r2SCAN+rVV10 predicts that a shorted capacitor of polar (Pca21) Hf0.5Zr0.5O2 (001) between Ti-ended TiN(111) electrodes (8 cation planes thick, ordered alloy, rock-salt TiN strained to fit the film, abrupt single-domain model, polarization counted from cubic fluorite, polarized from bottom to top, with one O moved from the film's outermost layer into the electrode at the top interface, one per 79 Å², neutral cell) (remark: not checked against measurements; an electrode reconstructed; the defect may be spread over several sites; the film became distorted at an interface) has a distance from the removed atom's site to the nearest zirconium after ionic relaxation of 2.03 angstrom, a distance from the removed atom's site to the nearest oxygen after ionic relaxation of 2.34 angstrom, a distance from the removed atom's site to the nearest hafnium after ionic relaxation of 1.87 angstrom, a distance from the moved O to the nearest Ti after relaxation of 2.13 angstrom, a distance from the moved O to the nearest O (after relaxation) of 2.94 Å and a distance from the moved O to the nearest N after relaxation of 2.98 angstrom.